Calculated properties

optB88-vdW predicts that Nb2Re2Se7Te [No. 6] (-1.5% biaxial strain in the (001) plane) has a N(E) within ~0.4 eV of EF of 0.517 states/eV per atom.

r²SCAN gives La3Ti2RuO9 [No. 123] a N(E) within ~0.4 eV of EF of 0.303 states/eV per atom.

WC predicts that Ir3Ge7-type Mo3Sb7 has a N(E) within ~0.4 eV of EF of 0.841 states/eV per atom.

PBE predicts that Sr3Ir2O7 [No. 12] (remark: doubtful) has a N(E) within ~0.4 eV of EF of 0.525 states/eV per atom.

PBEsol predicts that Ti7NbN8 [C2/m] (+2% uniaxial strain along [100]) has a N(E) within ~0.4 eV of EF of 0.420 states/eV per atom, a ΔE vs. the undeformed cell of 4.705 meV atom⁻¹ and an applied uniaxial stress (σ > 0 for tension) of 8.032 GPa.

LDA predicts that InSc5N5Sb [No. 156] has a N(E) within ~0.4 eV of EF of 0.187 states/eV per atom.

PBEsol gives Co7NiSi8 [No. 146] (+0.75% biaxial strain in the (0001) plane) a N(E) within ~0.4 eV of EF of 0.309 states/eV per atom, a ΔE vs. the undeformed cell of 1.618 meV atom⁻¹ and an average in-plane stress (tensile positive) of 3.264 GPa.

LDA predicts that HfMoN2 [No. 156] has a N(E) within ~0.4 eV of EF of 0.360 states/eV per atom.

PBEsol gives W2HfSnSe8 [No. 12] a N(E) within ~0.4 eV of EF of 0.450 states/eV per atom.

r²SCAN gives NbO2 [No. 12] (-1.2% biaxial strain in the (100) plane) a N(E) within ~0.4 eV of EF of 0.262 states/eV per atom, a ΔE vs. the undeformed cell of 3.468 meV atom⁻¹ and an average in-plane stress (tensile positive) of -3.030 GPa.

LDA gives Mo5Ge3 [No. 140] a N(E) within ~0.4 eV of EF of 0.640 states/eV per atom.

GFN1-xTB (tight binding) gives TiS2 [No. 205] a N(E) within ~0.4 eV of EF of 1.153 states/eV per atom, an arithmetic mean of the Voigt and Reuss shear moduli of 64.54 GPa, a Young's modulus E in the Hill approximation of 158.1 GPa, an energy relative to the Fd-3m phase of -142.0 meV atom⁻¹, a Poisson's ratio (Voigt–Reuss–Hill average) of 0.225 and a longitudinal wave speed cL in a polycrystal of 6.959 km/s.

LDA gives TaNb3Se8 [P2/m] (-0.75% uniaxial strain along [100]) a N(E) within ~0.4 eV of EF of 0.638 states/eV per atom.

PBE gives CoPt4Ni3Si8 [No. 6] (+2.4% uniaxial strain along [001]) a N(E) within ~0.4 eV of EF of 0.294 states/eV per atom, a ΔE vs. the undeformed cell of 4.342 meV atom⁻¹ and an applied uniaxial stress (σ > 0 for tension) of 4.207 GPa.

r²SCAN gives CaHfFe4 [No. 187] (spins ferromagnetic) a N(E) within ~0.4 eV of EF of 0.807 states/eV per atom, a spin polarisation in the vicinity of the Fermi level of -49.58 % and a largest on-site spin moment of 2.488 μB.

GFN1-xTB (tight binding) predicts that ordered PtS0.5Se1.5 [No. 11] (-0.5% uniaxial strain along [001]) (remark: doubtful: it relaxed to a cell whose proportions differ from the given one's by over 8%) has a N(E) within ~0.4 eV of EF of 0.141 states/eV per atom, a ΔE vs. the undeformed cell of 0.017 meV atom⁻¹ and an applied uniaxial stress (σ > 0 for tension) of -0.043 GPa.

PBE predicts that Hf2ZrNbO8 [No. 38] (remark: doubtful) has a N(E) within ~0.4 eV of EF of 0.305 states/eV per atom.

optB88-vdW gives Nb2WMoS8 [No. 25] (+1% biaxial strain in the (010) plane) a N(E) within ~0.4 eV of EF of 0.427 states/eV per atom.

PBEsol gives Au6SbAsO8 [No. 195] (on the lattice of Ag6SbAsO8) a N(E) within ~0.4 eV of EF of 0.435 states/eV per atom.

rev-vdW-DF2 gives W2C [No. 60] a N(E) within ~0.4 eV of EF of 0.494 states/eV per atom.

r2SCAN+rVV10 gives BaMoP2O8 [No. 12] (+1.6% biaxial strain in the (001) plane, other dimensions held) (remark: doubtful) a N(E) within ~0.4 eV of EF of 0.197 states/eV per atom and a spin polarisation in the vicinity of the Fermi level of 100 %.

LDA predicts that δ3-MoN (+6.75% shear strain between [0001] and [1-100]) (remark: doubtful: the cells may differ in a second way, such as a distortion that only some of them made, so their differences needn't come from the stated change) has a N(E) within ~0.4 eV of EF of 0.421 states/eV per atom.

TPSS gives YScAuGa [F-43m] a N(E) within ~0.4 eV of EF of 0.779 states/eV per atom.

rev-vdW-DF2 gives Ta2N2PBr [Pc] a N(E) within ~0.4 eV of EF of 0.385 states/eV per atom.